Simulation summary

SrIn2I4 [C2/m], -0.8% biaxial strain in the (010) plane
functional: rev-vdW-DF2
energy difference ΔE with respect to the unstrained lattice: 0.351 meV per atom
mean in-plane stress (negative in compression): -0.162 GPa